DFT results

| compound | symmetry | method | remark | result |
|---|---|---|---|---|
| monoclinic Na₂Al₂Si₃O₁₀ | C2 | r2SCAN meta-GGA | - | hole self-trapping energy 1.057 eV; depth of the self-trapped hole's level 2.66 eV |
| rhombohedral Sc₃InS₆ | R3 | r2SCAN meta-GGA | no self-trapped carrier was found | hole self-trapping energy 0.00 eV |
| triclinic Ag₂CdZn₃Ga₂S₈ | P1 | r2SCAN meta-GGA | no self-trapped carrier was found | hole self-trapping energy 0.00 eV |
| orthorhombic Tl₂Cu₂SnTe₄ | Fmm2 | r2SCAN meta-GGA | no self-trapped carrier was found | hole self-trapping energy 0.00 eV |
| tetragonal SnGeO₄ | P4̄2₁m | r2SCAN meta-GGA | - | hole self-trapping energy 0.341 eV; depth of the self-trapped hole's level 1.37 eV |
| NbBO4 | I41/amd | r2SCAN meta-GGA | no self-trapped carrier was found | hole self-trapping energy 0.00 eV |
| orthorhombic MgCdZn₂O₄ | Pmn2₁ | r2SCAN meta-GGA | no self-trapped carrier was found | hole self-trapping energy 0.00 eV |
| rhombohedral SrCeN₂ | R3̄m | r2SCAN+rVV10 | no self-trapped carrier was found | hole self-trapping energy 0.00 eV |